Within r2SCAN, the 10 non-hydroxyl O atoms (those within 4 Å of the defect) at interstitial H (charge -1; as a hydroxyl; nearest metals Zn at 2.3 Å, Zn at 2.5 Å, In at 2.8 Å, Zn at 3.3 Å and In at 3.3 Å) in amorphous In-Zn oxide (In:Zn = 1:1) (remark: not checked against measurements; a learned potential made the glass; it may ionize in a larger cell; metals trap two of the electrons, and in HSE06 such forms are almost never as stable as charge +1; without the cell's charged background, about 0.2 eV higher per unit of positive charge) is found to have a mean initial-state ΔEB(O 1s) relative to the same atoms with no defect of -0.19 eV.